HSE06 on r2SCAN+rVV10 geometries predicts that a parallel bilayer of BN in Ab Bc stacking (at +2% biaxial strain, sites lettered from the bottom, anions in capitals) (remark: not checked against measurements) has a VBM at K relative to the vacuum level above of -6.578 eV, a contribution of layer 1 from the bottom to the valence band maximum of 100 %, a contribution of layer 2 from the bottom to the valence band maximum of 0.00 %, a conduction band edge at M with respect to the vacuum level above the slab of -0.881 eV, a CBM weight on layer 1 from the bottom of 38 % and a CBM weight on layer 2 from the bottom of 62 %.
optB86b-vdW gives a 5-layer stack of MoS2 in AbA BaB CbC BcB CbC stacking (sites lettered from the bottom, anions in capitals) (remark: not checked against measurements) an E_VBM − E_vac (top side) of -5.492 eV and a conduction band edge with respect to the vacuum level above the slab of -4.527 eV.